According to MS2, Ge3C (space group P63mc) (biaxially strained by +2.25% in the (0001) plane) has a DOS near EF (about ±0.2 eV) of 0.115 states/eV per atom.